{"formula": "Mg_6 on bare Ge(100)-p(2×2) with tilted (buckled) dimers", "xc": "r²SCAN+rVV10", "remark": "this method missed its lab check; reactions weren't searched for, so a lower one may exist", "energy of the surface-bond-breaking configuration relative to the lowest-energy intact configuration [eV]": -0.08}